Relaxed structures from a DFT study of the gas-phase protolysis MoF5I + HI → MoF4I2 + HF

They can include metastable forms and fragments. Learned potentials proposed many of the starting structures.

A free molecule (4 F, 2 I and 1 Mo atoms, singlet), relaxed in ωB97X-D3(BJ):
7
pbc="F F F"
Mo 0 0 0
F -0.81 -1.072 -1.241
F 1.304 -1.261 0.24
F 0.81 1.072 1.242
F -1.302 1.262 -0.24
I 1.423 1.108 -1.887
I -1.424 -1.109 1.886
